Crystal, Case, Theory, Remark, ⁶⁷Zn quadrupolar coupling constant C_Q [MHz]
non-crystalline In–Ga–Zn oxide with [In]:[Ga]:[Zn] = 4:2:3, "Zn atom (bonded to 4 O at 1.86 to 2.12 Å), pristine structure from quench run 4", HSE06 on r2SCAN geometries, such values missed their lab check; a learned potential made the glass, -31.7